First-principles data

DD-PBE0 on HSE06 geometries run on diamond-cubic Ge (space group Fd-3m), In on Ge's site next to N on Ge's site, at the measured lattice, charge -1, spin 1/2, about C3v symmetry, nucleus: Ge with 4 Ge at 2.45 to 2.46 Å, 9.72 Å from the atom with the most spin, mean of 3 alike (remark: the cell is far too small for this state; sensitive to the k-mesh; rough, as it's sensitive to the k-mesh; the isotropic part lacks core polarization) finished: isotropic ⁷³Ge hyperfine constant = -8.09 MHz, uniaxial part (A∥ − A_iso)/2 of the Ge-73 hyperfine tensor = -0.15 MHz